Calculated properties

CoPtNi6Si8 in Pm was studied in PET-OMat-S (machine-learned potential), where its shear modulus (VRH average) equals 66.76 GPa and its Young's modulus (Voigt–Reuss–Hill average) equals 177.1 GPa. NbSiC2 in R3m was studied in PET-OMat-S (machine-learned potential), where its shear modulus (VRH average) equals 78.09 GPa, its Young's modulus (Voigt–Reuss–Hill average) equals 205.4 GPa, its elastic constant C11 equals 325.5 GPa, its elastic constant C12 equals 108.7 GPa, its elastic constant C13 equals 104.6 GPa and its elastic constant C33 equals 381.2 GPa. Within PBEsol, In2AlPSb2 in I-4m2 (on the lattice of In2AlAsSb2) is found to have a shear modulus (VRH average) of 25.85 GPa, a Young's modulus (Voigt–Reuss–Hill average) of 64.98 GPa, an elastic constant C11 of 83.73 GPa, an elastic constant C12 of 17.58 GPa, an elastic constant C13 of 32.42 GPa and an elastic constant C33 of 68.12 GPa. Within MACE-MPA-0 (machine-learned potential), Sr2TiNbO6 in P4/mmm is found to have a shear modulus (VRH average) of 90.18 GPa, a Young's modulus (Voigt–Reuss–Hill average) of 230.5 GPa, an elastic constant C11 of 331.1 GPa, an elastic constant C12 of 92.75 GPa, an elastic constant C13 of 97.52 GPa and an elastic constant C33 of 318.7 GPa. LiGa2 in P6/mmm was studied in PBEsol, where its shear modulus (VRH average) equals 20.08 GPa, its Young's modulus (Voigt–Reuss–Hill average) equals 53.10 GPa, its elastic constant C11 equals 113.2 GPa, its elastic constant C12 equals 46.81 GPa, its elastic constant C13 equals 24.22 GPa and its elastic constant C33 equals 60.91 GPa. SnGe in F-43m was studied in PET-OMat-S (machine-learned potential), where its shear modulus (VRH average) equals 27.00 GPa, its Young's modulus (Voigt–Reuss–Hill average) equals 67.06 GPa, its elastic constant C11 equals 67.46 GPa, its elastic constant C12 equals 31.23 GPa and its elastic constant C44 equals 35.28 GPa. Al2AsSb in P-4m2 was studied in MACE-MPA-0 (machine-learned potential), where its shear modulus (VRH average) equals 28.29 GPa, its Young's modulus (Voigt–Reuss–Hill average) equals 73.39 GPa, its elastic constant C11 equals 102.1 GPa, its elastic constant C12 equals 27.52 GPa, its elastic constant C13 equals 48.89 GPa and its elastic constant C33 equals 88.20 GPa. Within PW91, PbHfO3 in Pm-3m (on the lattice of PbTiO3) is found to have a shear modulus (VRH average) of 123.7 GPa, a Young's modulus (Voigt–Reuss–Hill average) of 326.5 GPa, an elastic constant C11 of 592.0 GPa, an elastic constant C12 of 158.3 GPa and an elastic constant C44 of 83.33 GPa. Within PBEsol, B1 SrTe is found to have a shear modulus (VRH average) of 22.04 GPa, a Young's modulus (Voigt–Reuss–Hill average) of 54.94 GPa, an elastic constant C11 of 87.51 GPa, an elastic constant C12 of 10.45 GPa and an elastic constant C44 of 14.89 GPa. Y2Sc2AlN5 in I4/mmm was studied in PET-OMAD-S (machine-learned potential), where its shear modulus (VRH average) equals 136.7 GPa, its Young's modulus (Voigt–Reuss–Hill average) equals 326.3 GPa, its elastic constant C11 equals 367.0 GPa, its elastic constant C12 equals 60.79 GPa, its elastic constant C13 equals 87.13 GPa and its elastic constant C33 equals 395.3 GPa. Within PBEsol, ZrSiS in P4/nmm is found to have a shear modulus (VRH average) of 96.60 GPa, a Young's modulus (Voigt–Reuss–Hill average) of 235.9 GPa, an elastic constant C11 of 269.7 GPa, an elastic constant C12 of 84.37 GPa, an elastic constant C13 of 81.72 GPa and an elastic constant C33 of 235.3 GPa. Within PBEsol, MoGeSi in I4mm is found to have a shear modulus (VRH average) of 161.3 GPa, a Young's modulus (Voigt–Reuss–Hill average) of 380.5 GPa, an elastic constant C11 of 364.9 GPa, an elastic constant C12 of 123.9 GPa, an elastic constant C13 of 94.74 GPa and an elastic constant C33 of 424.9 GPa. Al5N4As in I-4 was studied in PBEsol, where its shear modulus (VRH average) equals 86.31 GPa, its Young's modulus (Voigt–Reuss–Hill average) equals 219.4 GPa, its elastic constant C11 equals 248.4 GPa, its elastic constant C12 equals 96.87 GPa and its elastic constant C13 equals 126.1 GPa. In5NP3As in Imm2 was studied in PBEsol, where its shear modulus (VRH average) equals 31.47 GPa, its Young's modulus (Voigt–Reuss–Hill average) equals 82.47 GPa, its Poisson's ratio (Voigt–Reuss–Hill average) equals 0.310, its HV (empirical estimate) equals 4.751 GPa, its polycrystalline P-wave velocity equals 4.635 km/s and its polycrystalline transverse sound velocity equals 2.430 km/s. CuHfN2 in P3m1 was studied in PET-MAD-S 1.6 (machine-learned potential), where its shear modulus (VRH average) equals 69.38 GPa, its Young's modulus (Voigt–Reuss–Hill average) equals 187.4 GPa, its elastic constant C11 equals 359.2 GPa, its elastic constant C12 equals 131.9 GPa, its elastic constant C13 equals 130.1 GPa and its elastic constant C33 equals 376.6 GPa. MgSiAs2 in Pna21 was studied in PET-OMAD-S (machine-learned potential), where its shear modulus (VRH average) equals 25.42 GPa, its Young's modulus (Voigt–Reuss–Hill average) equals 66.75 GPa, its Poisson's ratio (Voigt–Reuss–Hill average) equals 0.313, its polycrystalline P-wave velocity equals 5.108 km/s, its polycrystalline transverse sound velocity equals 2.666 km/s and its ΘD (elastic) equals 310.2 K.